Simulation summary

With r²SCAN, we obtain for the (100) CuDy2Ge6 surface [Amm2] (outermost layer CuGe4, subsurface Dy2Ge2 and, on the other side, outermost layer Dy2Ge2, subsurface CuGe4) an average surface formation energy of 1.18 J m-2 and a mean direction-averaged surface stress (tensile positive) of 0.9 N/m.

With r²SCAN, we obtain for the (20-1) Ca2GaZn3 surface [Cm] (outermost layer CaZn, subsurface Zn and, on the other side, outermost layer CaGa, subsurface Zn) an average surface formation energy of 0.73 J m-2 and a mean direction-averaged surface stress (tensile positive) of 0.6 N/m.

With r²SCAN, we obtain for the (010) SSc6Se2 surface [P2_1/c] (outermost layer Sc, subsurface S and, on the other side, outermost layer Se, subsurface Sc) an average surface formation energy of 1.27 J m-2 and a mean direction-averaged surface stress (tensile positive) of 1.1 N/m.

Calculations on the (001) surface of CaY2Cu3 [P4/mmm] (ending in Cu over Y and, on the other side, ending in Ca over Cu) with r²SCAN yield an average surface formation energy of 1.10 J m-2 and a mean direction-averaged surface stress (tensile positive) of 0.2 N/m.

With r²SCAN+rVV10, we obtain for the (001) surface of C24H24Cl6Cu2N4O8 [P-1] (ending in H (out of CuO2H3) over C, N, H (out of CH), CCl, half a plane of H and N and, on the other side, ending in half a plane of H over H, C (out of CH), OH, C, CuO2H2 (out of CuO2H3) and O) an average surface formation energy of 0.22 J m-2 and a mean direction-averaged surface stress (tensile positive) of 0.0 N/m.

Calculations on the (001) Fe15Ge surface [Cmmm] (outermost layer Fe3Ge, subsurface 4 Fe and, on the other side, outermost layer 4 Fe, subsurface 4 Fe and 4 Fe) with r²SCAN yield an average surface formation energy of 2.20 J m-2 and a mean direction-averaged surface stress (tensile positive) of 1.9 N/m.

Calculations on the (100) Co2FeGe2 surface [Pmma] (outermost layer FeCo, subsurface CoGe2 and, on the other side, outermost layer CoGe2, subsurface FeCo) with r²SCAN yield an average surface formation energy of 1.85 J m-2 and a mean direction-averaged surface stress (tensile positive) of 0.2 N/m.

Calculations on the (110) O5Sr2Ti2 surface [Imma] (outermost layer SrO, subsurface TiO2 and, on the other side, outermost layer TiO, subsurface SrO, TiO2, SrO and TiO) with r²SCAN yield an average surface formation energy of 1.25 J m-2 and a mean direction-averaged surface stress (tensile positive) of -0.6 N/m.

With r²SCAN+rVV10, we obtain for the (10-3) As3SbTe6 surface [P2_1/m] (outermost layer Te, subsurface AsTe, Sb, half a layer of Te and 2 Te and, on the other side, outermost layer half a layer of Te, subsurface Te, Te and As) an average surface formation energy of 0.21 J m-2 and a mean direction-averaged surface stress (tensile positive) of 0.1 N/m.

Calculations on the (101) surface of In3Se2 [Fdd2] (ending in half a plane of In over Se and, on the other side, ending in In over Se, half a plane of In and Se) with r²SCAN+rVV10 yield an average surface formation energy of 0.48 J m-2 and a mean direction-averaged surface stress (tensile positive) of -0.6 N/m.

Calculations on the (100) full-Heusler GeMnNi2 surface (outermost layer 2 Ni, subsurface MnGe and, on the other side, outermost layer MnGe, subsurface 2 Ni) with r²SCAN yield an average surface formation energy of 1.83 J m-2 and a mean direction-averaged surface stress (tensile positive) of 2.7 N/m.

With r²SCAN, we obtain for the (01-12) FeRh4Si2 surface [R-3m] (outermost layer 2 Rh, subsurface 2 Si and, on the other side, outermost layer Fe, subsurface 2 Rh) an average surface formation energy of 2.08 J m-2 and a mean direction-averaged surface stress (tensile positive) of 2.6 N/m.